Calculated properties

compound, system, theory, remark, result
gas-phase dissociative ionization e⁻ + SiH3(nPr) → SiH2(nPr) + H⁺ + 2 e⁻, -, ωB97M-V//ωB97X-D3(BJ), not checked against measurements, thermochemical threshold at 0 K 17.41 eV
bare Ru(0001) surface, "Cl atom (in CH3Cl2Si; bonded to Si, and to Ru of the surface; one of 2 alike) of reacted SiMeCl3 (split into CH3Cl2Si (on Ru) and Cl (on Ru)), adsorbed at a surface density of 0.99 × 10¹⁴ per cm²", RPBE ΔSCF on r²SCAN+rVV10 geometries, not checked against measurements; other products may be lower, "core-level Cl 2p3/2 binding-energy shift (relative to Cl bonded to Si in gaseous SiMeCl3, after adding the adsorbate-free surface's work function) -2.19 eV"